DFT results

When InGaAsP [Cc] is calculated with r²SCANh (remark: doubtful: it includes the strain energy of another functional's geometry), the ΔH_mix relative to InGaP2 (I-42d) and InGaAs2 (I-42d) is 3.143 meV/atom.